Within RPBE + Boltzmann transport with electron-phonon scattering, V2H (divanadium hydride) (space group C2/m, monoclinic) (lattice constants ordered as b < a < c) (remark: the same calculation in r2SCAN missed its lab check; the lattice has imaginary phonons at 295 K in one or more functionals) is found to have a phonon-limited resistivity at 295 K (from the conductivity's mean over directions) of 30.1 μΩ cm and an electron mean free path at 295 K, as ρλ over the phonon-limited resistivity of 2.38 nm. The nearest metal to an H on metal at interstitial H (charge -1) in a-In-Zn-O (cation ratio In:Zn = 1:5) was studied in HSE06 ΔSCF on r2SCAN geometries (remark: not checked against measurements; a learned potential made the glass; without the cell's charged background, about 0.2 eV higher per unit of positive charge; most sites probably have a lower form), where its core-level Zn 2p binding-energy shift (relative to its element's mean in the defect-free film, mean over 8 sites where that is Zn) equals 0.14 eV, its core-level Zn 2p binding-energy shift (relative to its element's mean in the defect-free film, lowest of 8 sites where that is Zn) equals -0.40 eV and its core-level Zn 2p binding-energy shift (relative to its element's mean in the defect-free film, highest of 8 sites where that is Zn) equals 0.64 eV. A free-standing (100) slab, 1.79 nm thick, of NiSi2 (nickel disilicide) (space group Fm-3m, cubic) (13-atomic-layer slab with two Si-terminated surfaces) was studied in RPBE on rescaled r2SCAN geometries, where its density of states at the Fermi level equals 0.412 states/(eV atom). Within PBE0-D3(BJ), the gas-phase reaction B(iBu)3 → B(iBu)2 + iBu (remark: not checked against measurements) is found to have a bond dissociation enthalpy at 298 K of 399.2 kJ/mol and a reaction entropy at 298 K and 1 bar of 221 J/(mol K). Within rev-vdW-DF2, the surface reaction between AlH3Cl* and WCl4* giving WHCl4* and AlH2Cl* on tungsten (110) (remark: this method missed its lab check; only an estimate, as no saddle converged) is found to have an activation barrier from the separately adsorbed reactants of 0.76 eV. the gas-phase dissociative ionization e⁻ + GaMe3(OH2) → GaMe3 + H2O⁺ + 2 e⁻ was studied in PBE0-D3(BJ)//ωB97X-D3(BJ) (remark: not checked against measurements), where its thermochemical threshold energy at 0 K equals 12.76 eV. Within ωB97M-V/SMD//B3LYP-D4 with no outer waters, [RuOF4(OH)]− in water (octahedral, S = 0) is found to have a lowest Wiberg bond order from Ru to F of 0.39, a highest Wiberg bond order from Ru to F of 0.49, a Wiberg bond order from Ru to oxo of 1.90 and a Wiberg bond order from Ru to hydroxide of 0.79. Within LAK on r2SCAN geometries, a Zn atom (neighbours O at 1.93, 1.97 and 2.00 Å; H at 1.67 Å; nearest metal Zn at 2.80 Å; 1.67 Å from the defect) at interstitial H (charge -1; as H on metal; nearest metals Zn at 1.7 Å, In at 1.9 Å, Zn at 2.8 Å, Zn at 2.9 Å and Zn at 3.2 Å) in amorphous In-Ga-Zn oxide (In:Ga:Zn = 1:3:6) (remark: such values missed their lab check; a learned potential made the glass; usually not the lowest form at this charge; the sign means little, as η is near 1) is found to have a quadrupole coupling C_Q of ⁶⁷Zn of 13.0 MHz and a field-gradient asymmetry η of 0.93. Os on W's site in free-standing monolayer 2H-WS2 was studied in HSE06 (remark: such values missed their lab check), where its transition level above valence band (+1/0) equals 0.91 eV, its transition level below conduction band (+1/0) equals 1.45 eV, its transition level relative to the vacuum level (+1/0) equals -5.20 eV, its transition level above valence band (0/-1) equals 2.36 eV, its transition level below conduction band (0/-1) equals 0.00 eV and its transition level relative to the vacuum level (0/-1) equals -3.75 eV. Within rev-vdW-DF2, the reaction of gaseous Ta(CH3)3Cl2 with 3 Al(CH3)3(g) to give solid Al3Ta, 5 C2H6(g) and 2 CH3Cl(g) (remark: this method missed its lab check, putting depositions too far uphill) is found to have an electronic reaction energy of -2.91 eV, a reaction free energy with each gas at 1 bar (200 °C) of -2.99 eV, a reaction free energy with each gas at 1 bar (300 °C) of -3.08 eV and a reaction free energy with each gas at 1 bar (400 °C) of -3.16 eV. The In vacancy next to the P vacancy (VIn–VP) in cubic indium(III) phosphide (space group F-43m, cubic) (charge -1, spin 1/2, about C3v symmetry, nucleus: In with 4 P at 2.56 to 2.58 Å, 4.01 Å from the atom with the most spin, mean of 6 alike) was studied in PBEsol on HSE06 geometries (remark: this charge is never the stable one; the isotropic part lacks core polarization), where its isotropic ¹¹⁵In hyperfine coupling a equals 39.1 MHz and its axial ¹¹⁵In hyperfine coupling b (A∥ = a + 2b) equals 2.31 MHz. perovskite SrTiO3 with 1 Sr replaced by Y and 1 Ti by Al in a supercell of 8 formula units (SQS, no configurational averaging, zero stress, space group: P1, pseudocubic axes: a ≤ b ≤ c) was studied in PBEsol on r2SCAN+rVV10 geometries (remark: this method missed its lab check), where its optical permittivity along a equals 5.93, its optical permittivity along b equals 5.94 and its optical permittivity along c equals 5.79.